Formula; Symmetry; System; Functional; Result
AlSiTe3; C2/m, monoclinic; +1% equibiaxial strain in (001); r2SCAN0; theoretical band-gap energy 2.5 eV
ordered Al0.25In0.75P0.5As0.25Sb0.25; P1, triclinic; +1% uniaxial strain parallel to [010]; MACE-MPA-0+D3(BJ) (machine-learned potential); volume 27 Å3/atom